## ZB gallium(III) arsenide, C interstitial (C_i), charge 0, spin 1, about Cs symmetry, nucleus: As with 4 Ga at 2.43 to 2.45 Å, 3.48 Å from the atom with the most spin, mean of 4 alike
HSE06 results
remark: the isotropic part lacks core polarization; in a test radical the isotropic part was over 25% off the all-electron value
⁷⁵As hyperfine principal component A1 (ordered by increasing magnitude): 26.6 MHz
⁷⁵As hyperfine principal component A2 (ordered by magnitude): 27.3 MHz
largest-magnitude principal value of the ⁷⁵As hyperfine tensor: 42.3 MHz

## β-Si3N4 (P63/m), As on N's site, charge -3, spin 1/2, on the N site with 3 Si at a mean 1.74 Å, about C1 symmetry, nucleus: As with 2 Si at 2.28 to 2.33 Å, part of the defect and with the most spin
HSE06 results
remark: this charge is never the stable one; the isotropic part lacks core polarization; in a test radical the isotropic part was over 25% off the all-electron value
⁷⁵As hyperfine principal component A1 (ordered by increasing magnitude): -144 MHz
⁷⁵As hyperfine principal component A2 (ordered by magnitude): -147 MHz
largest-magnitude principal value of the ⁷⁵As hyperfine tensor: 159 MHz

## wurtzite aluminum nitride, As at the Al position (As_Al), charge -3, spin 1/2, about C1 symmetry, nucleus: As with 1 N at 2.01 Å and 2 Al at 2.52 to 2.58 Å, part of the defect and with the most spin
HSE06 results
remark: this charge is never the stable one; the isotropic part lacks core polarization; in a test radical the isotropic part was over 25% off the all-electron value
⁷⁵As hyperfine principal component A1 (ordered by increasing magnitude): -83.2 MHz
⁷⁵As hyperfine principal component A2 (ordered by magnitude): -93.4 MHz
largest-magnitude principal value of the ⁷⁵As hyperfine tensor: 479 MHz

## α-quartz silicon dioxide (P3_221, #154), P–As defect pair (P_Si–As_Si), charge -1, spin 1/2, about C1 symmetry, nucleus: As with 3 O at 1.82 to 2.07 Å, part of the defect and with the most spin
HSE06 results
remark: this charge is never the stable one; the isotropic part lacks core polarization; in a test radical the isotropic part was over 25% off the all-electron value
⁷⁵As hyperfine principal component A1 (ordered by increasing magnitude): -370 MHz
⁷⁵As hyperfine principal component A2 (ordered by magnitude): -390 MHz
largest-magnitude principal value of the ⁷⁵As hyperfine tensor: 527 MHz

## zincite (zinc(II) oxide), As at the O position (As_O), charge +1, spin 1, about C1 symmetry, nucleus: As with 4 Zn at 2.35 to 2.47 Å, part of the defect and with the most spin
HSE06 results
remark: the isotropic part lacks core polarization; in a test radical the isotropic part was over 25% off the all-electron value
⁷⁵As hyperfine principal component A1 (ordered by increasing magnitude): 19.5 MHz
⁷⁵As hyperfine principal component A2 (ordered by magnitude): 22.1 MHz
largest-magnitude principal value of the ⁷⁵As hyperfine tensor: -313 MHz

## 4H-silicon carbide, vacancy–As defect pair (V_Si–As_Si), 4H polytype, charge -1, spin 1, on the quasi-cubic site of Si and the quasi-cubic site of Si, about C1 symmetry, nucleus: As with 4 C at 1.82 to 1.95 Å, part of the defect, 4.88 Å from the atom with the most spin
HSE06 results
remark: the isotropic part lacks core polarization; in a test radical the isotropic part was over 25% off the all-electron value
⁷⁵As hyperfine principal component A1 (ordered by increasing magnitude): -0.47 MHz
⁷⁵As hyperfine principal component A2 (ordered by magnitude): -1.26 MHz
largest-magnitude principal value of the ⁷⁵As hyperfine tensor: -1.45 MHz

## α-gallium(III) nitride, vacancy–As defect pair (V_Ga–As_N), charge -2, spin 1/2, about Cs symmetry, nucleus: As with 3 Ga at 2.36 to 2.37 Å, part of the defect and with the most spin
HSE06 results
remark: the isotropic part lacks core polarization; in a test radical the isotropic part was over 25% off the all-electron value
⁷⁵As hyperfine principal component A1 (ordered by increasing magnitude): 1876 MHz
⁷⁵As hyperfine principal component A2 (ordered by magnitude): 1877 MHz
largest-magnitude principal value of the ⁷⁵As hyperfine tensor: 2197 MHz

## c-silicon, C–As defect pair (C_i–As_Si), charge 0, spin 1/2, about Cs symmetry, nucleus: As with 1 C at 1.90 Å and 2 Si at 2.34 Å, part of the defect, 1.9 Å from the atom with the most spin
HSE06 results
remark: sensitive to the k-mesh; the isotropic part lacks core polarization; in a test radical the isotropic part was over 25% off the all-electron value
⁷⁵As hyperfine principal component A1 (ordered by increasing magnitude): -16.5 MHz
⁷⁵As hyperfine principal component A2 (ordered by magnitude): -21.0 MHz
largest-magnitude principal value of the ⁷⁵As hyperfine tensor: -34.2 MHz